Simulation summary

We ran RPBE on interstitial C at the Σ9 (221)[1-10] symmetric tilt grain boundary in fluorite CoSi2 (0.79 solute atoms per nm²) (remark: not checked against measurements) and found that its segregation energy relative to the equivalent site in bulk CoSi₂ (negative if bound), most stable site is -0.58 eV.